Within r²SCAN, the (10-10) facet of HgAs2O6 [P-31m] is found to have a surface energy of 0.8 J/m2.

The (11-20) facet of Ba2LuBiO6 [R-3] was studied in r²SCAN, where its surface energy equals 1.2 J/m2.

Within r²SCAN, the (1 0 1) facet of chalcopyrite BeGeP2 is found to have a surface energy of 1.2 J/m2.

The (101) surface of CuGaGeS4 [I-4] was studied in r²SCAN, where its surface energy equals 0.6 J/m2.

Within r²SCAN, the (0 1 1) facet of Li3Cu13 [Amm2] is found to have a surface energy of 1.3 J/m2.

The (1 0 0) facet of cubic spinel MgV2O4 was studied in r²SCAN, where its surface energy equals 1.5 J/m2.

Within r²SCAN, the (3 1 0) facet of skutterudite nickel triphosphide (no spin) is found to have a surface energy of 1.0 J/m2.

Within r2SCAN+U, the (001) surface of Rb3Mn2F7 [I4/mmm] is found to have a surface energy of 0.2 J/m2.

The (1 0 2) facet of PrTiN2 [Pmmn] was studied in r²SCAN, where its surface energy equals 1.5 J/m2.

The (001) surface of Bi7Ta3O18 [P1] was studied in r²SCAN, where its surface energy equals 0.6 J/m2.

Within r²SCAN, the (10-12) facet of MnFeGa [P63/mmc] is found to have a surface energy of 1.6 J/m2.

Within r²SCAN, the (10-10) facet of Zr4AlC3 [P63/mmc] is found to have a surface energy of 1.9 J/m2.

The (1 0 1) facet of In2BiP [I-42d] was studied in r2SCAN+rVV10, where its surface energy equals 0.7 J/m2.

Within r²SCAN, the (1 1 2) facet of Li2TiTeO6 [Pnn2] is found to have a surface energy of 1.1 J/m2.

The (11-20) surface of ScGaO3 [P63cm] was studied in r²SCAN, where its surface energy equals 1.1 J/m2.

The (1 1 4) facet of Mn5B3 [I4/mcm] was studied in r²SCAN, where its surface energy equals 2.5 J/m2.